Within transition-state theory with Eckart tunneling on PW6B95-D3(BJ)//ωB97X-D3(BJ), the gas-phase oxidative addition RhCp + H2S → RhHCp(SH) (remark: the same calculation in ωB97M-V missed its lab check on rates; in ωB97M-V at 300 °C it's limited by collisions, so only an upper bound; part of the path wasn't followed, so the barrier may be higher; needs a change of spin, so may be far slower; overstated, as the saddle lies below the reactants; may be far slower at low pressure) is found to have a log10 of the rate constant in cm³ molecule⁻¹ s⁻¹ (100 °C, triplet path, high-pressure limit) of -9.4, a log10 of the rate constant in cm³ molecule⁻¹ s⁻¹ (200 °C, triplet path, high-pressure limit) of -9.3, a log10 of the rate constant in cm³ molecule⁻¹ s⁻¹ (300 °C, triplet path, high-pressure limit) of -9.3 and a log10 of the rate constant in cm³ molecule⁻¹ s⁻¹ (400 °C, triplet path, high-pressure limit) of -9.3.
Within transition-state theory with Eckart tunneling on ωB97M-V//ωB97X-D3(BJ), the protolytic elimination of HCl from MoO₂Cl₂ + HBr to form MoO₂BrCl in the gas phase (remark: this method missed its lab check on rates) is found to have a log10 of the rate constant in cm³ molecule⁻¹ s⁻¹ (100 °C, high-pressure limit) of -21.5, a log10 of the rate constant in cm³ molecule⁻¹ s⁻¹ (200 °C, high-pressure limit) of -19.8, a log10 of the rate constant in cm³ molecule⁻¹ s⁻¹ (300 °C, high-pressure limit) of -18.6 and a log10 of the rate constant in cm³ molecule⁻¹ s⁻¹ (400 °C, high-pressure limit) of -17.8.
the gas-phase addition Mo((CH3)3CN)2Cl2 + SiH2Cl2 → Mo(SiH2ClNC(CH3)3)((CH3)3CN)Cl3 was studied in transition-state theory with Eckart tunneling on r2SCAN-D4//ωB97X-D3(BJ) (remark: not checked against measurements; part of the path wasn't followed, so the barrier may be higher; may be far slower at low pressure), where its log10 of the rate constant in cm³ molecule⁻¹ s⁻¹ (100 °C, high-pressure limit) equals -25.8, its log10 of the rate constant in cm³ molecule⁻¹ s⁻¹ (200 °C, high-pressure limit) equals -23.8, its log10 of the rate constant in cm³ molecule⁻¹ s⁻¹ (300 °C, high-pressure limit) equals -22.5 and its log10 of the rate constant in cm³ molecule⁻¹ s⁻¹ (400 °C, high-pressure limit) equals -21.6.
the abstraction reaction Al(CH₃)₃ + CF₃ → Al(CH₂)(CH₃)₂ + CHF₃ in the gas phase was studied in transition-state theory with Eckart tunneling on PBE0-D3(BJ)//ωB97X-D3(BJ), where its log10 of the rate constant in cm³ molecule⁻¹ s⁻¹ (100 °C, high-pressure limit) equals -17.0, its log10 of the rate constant in cm³ molecule⁻¹ s⁻¹ (200 °C, high-pressure limit) equals -16.5, its log10 of the rate constant in cm³ molecule⁻¹ s⁻¹ (300 °C, high-pressure limit) equals -16.1 and its log10 of the rate constant in cm³ molecule⁻¹ s⁻¹ (400 °C, high-pressure limit) equals -15.8.
the protolytic elimination of HF from WF₄I₂ + HI to form WF₃I₃ in the gas phase was studied in transition-state theory with Eckart tunneling on PW6B95-D3(BJ)//ωB97X-D3(BJ) (remark: the same calculation in ωB97M-V missed its lab check on rates), where its log10 of the rate constant in cm³ molecule⁻¹ s⁻¹ (100 °C, high-pressure limit) equals -29.0, its log10 of the rate constant in cm³ molecule⁻¹ s⁻¹ (200 °C, high-pressure limit) equals -25.6, its log10 of the rate constant in cm³ molecule⁻¹ s⁻¹ (300 °C, high-pressure limit) equals -23.4 and its log10 of the rate constant in cm³ molecule⁻¹ s⁻¹ (400 °C, high-pressure limit) equals -21.8.
Within transition-state theory with Eckart tunneling on r2SCAN-D4//ωB97X-D3(BJ), the metathesis reaction WH₂(CH₃)₄ + SiH₄ → WH₃(CH₃)₃ + SiH₃CH₃ in the gas phase (remark: not checked against measurements; part of the path wasn't followed, so the barrier may be higher) is found to have a log10 of the rate constant in cm³ molecule⁻¹ s⁻¹ (100 °C, high-pressure limit) of -21.2, a log10 of the rate constant in cm³ molecule⁻¹ s⁻¹ (200 °C, high-pressure limit) of -19.8, a log10 of the rate constant in cm³ molecule⁻¹ s⁻¹ (300 °C, high-pressure limit) of -18.9 and a log10 of the rate constant in cm³ molecule⁻¹ s⁻¹ (400 °C, high-pressure limit) of -18.2.
Within transition-state theory with Eckart tunneling on PBE0-D3(BJ)//ωB97X-D3(BJ), the gas-phase ligand exchange MoCp2Cl2 + Si2H6 → MoHCp2Cl + SiH3SiH2Cl (remark: not checked against measurements) is found to have a log10 of the rate constant in cm³ molecule⁻¹ s⁻¹ (100 °C, high-pressure limit) of -33.3, a log10 of the rate constant in cm³ molecule⁻¹ s⁻¹ (200 °C, high-pressure limit) of -29.5, a log10 of the rate constant in cm³ molecule⁻¹ s⁻¹ (300 °C, high-pressure limit) of -27.0 and a log10 of the rate constant in cm³ molecule⁻¹ s⁻¹ (400 °C, high-pressure limit) of -25.2.
the gas-phase protolysis GeCl4 + HBr → GeBrCl3 + HCl was studied in transition-state theory with Eckart tunneling on ωB97M-V//ωB97X-D3(BJ) (remark: this method missed its lab check on rates), where its log10 of the rate constant in cm³ molecule⁻¹ s⁻¹ (100 °C, high-pressure limit) equals -32.4, its log10 of the rate constant in cm³ molecule⁻¹ s⁻¹ (200 °C, high-pressure limit) equals -28.3, its log10 of the rate constant in cm³ molecule⁻¹ s⁻¹ (300 °C, high-pressure limit) equals -25.5 and its log10 of the rate constant in cm³ molecule⁻¹ s⁻¹ (400 °C, high-pressure limit) equals -23.5.
the gas-phase abstraction Ni(EtCp)2 + CH3 → Ni(cyclo[C(CH2CH2)CHCHCHCH])(EtCp) + CH4 was studied in transition-state theory with Eckart tunneling on PW6B95-D3(BJ)//ωB97X-D3(BJ) (remark: not checked against measurements; spin-contaminated), where its log10 of the rate constant in cm³ molecule⁻¹ s⁻¹ (100 °C, high-pressure limit) equals -19.3, its log10 of the rate constant in cm³ molecule⁻¹ s⁻¹ (200 °C, high-pressure limit) equals -18.3, its log10 of the rate constant in cm³ molecule⁻¹ s⁻¹ (300 °C, high-pressure limit) equals -17.6 and its log10 of the rate constant in cm³ molecule⁻¹ s⁻¹ (400 °C, high-pressure limit) equals -17.0.
the protolytic elimination of HCl from Ta(CH₃)₃Cl₂ + CH₃OH to form Ta(CH₃O)(CH₃)₃Cl in the gas phase was studied in transition-state theory with Eckart tunneling on PW6B95-D3(BJ)//ωB97X-D3(BJ) (remark: the same calculation in ωB97M-V missed its lab check on rates), where its log10 of the rate constant in cm³ molecule⁻¹ s⁻¹ (100 °C, high-pressure limit) equals -17.5, its log10 of the rate constant in cm³ molecule⁻¹ s⁻¹ (200 °C, high-pressure limit) equals -16.7, its log10 of the rate constant in cm³ molecule⁻¹ s⁻¹ (300 °C, high-pressure limit) equals -16.2 and its log10 of the rate constant in cm³ molecule⁻¹ s⁻¹ (400 °C, high-pressure limit) equals -15.8.
Within transition-state theory with Eckart tunneling on CCSD(T)//ωB97X-D3(BJ), the protolytic elimination of HCl from WO(NH₂)₃Cl + NH₃ to form WO(NH₂)₄ in the gas phase (remark: the same calculation in ωB97M-V missed its lab check on rates; its basis overbinds saddles with such heavy atoms, so the barrier is probably too low) is found to have a log10 of the rate constant in cm³ molecule⁻¹ s⁻¹ (100 °C, high-pressure limit) of -23.6, a log10 of the rate constant in cm³ molecule⁻¹ s⁻¹ (200 °C, high-pressure limit) of -21.2, a log10 of the rate constant in cm³ molecule⁻¹ s⁻¹ (300 °C, high-pressure limit) of -19.7 and a log10 of the rate constant in cm³ molecule⁻¹ s⁻¹ (400 °C, high-pressure limit) of -18.7.
Within transition-state theory with Eckart tunneling on PW6B95-D3(BJ)//ωB97X-D3(BJ), the protolytic elimination of CH₄ from Si(CH₃)(OCH₃)₃ + CH₃OH to form Si(OCH₃)₄ in the gas phase (remark: the same calculation in ωB97M-V missed its lab check on rates) is found to have a log10 of the rate constant in cm³ molecule⁻¹ s⁻¹ (100 °C, high-pressure limit) of -37.8, a log10 of the rate constant in cm³ molecule⁻¹ s⁻¹ (200 °C, high-pressure limit) of -33.2, a log10 of the rate constant in cm³ molecule⁻¹ s⁻¹ (300 °C, high-pressure limit) of -30.1 and a log10 of the rate constant in cm³ molecule⁻¹ s⁻¹ (400 °C, high-pressure limit) of -27.8.